Calculated properties

With transition-state theory on ωB97M-V//r2SCAN+rVV10, we obtain for the reaction [C4H10O3P]* + Ru(tmm)(CO)3 → [C4H10O3P]Ru(tmm)(CO)2* + CO (Ru(tmm)(CO)3 = tricarbonyl(trimethylenemethane)ruthenium) at a full inhibitor layer of butylphosphonic acid (bound by BuPO3H2 + OH* → PC4H10O3* + H2O; 3.4 per nm²), less one molecule per cell, on amorphous SiO2 with 4.1×10¹⁴ OH/cm² (1.45 nm² cell, gas at 10 Pa) (remark: not checked against measurements; an unconfirmed saddle; one patch of a glass that a learned potential made; the slab has a lower form; with estimated vibrations) a log10 of the site-normalized net reaction rate in s⁻¹ at 150 °C, with competing channels neglected of -11.9, a log10 of the site-normalized net reaction rate in s⁻¹ at 250 °C, with competing channels neglected of -9.9 and a log10 of the site-normalized net reaction rate in s⁻¹ at 350 °C, with competing channels neglected of -8.6.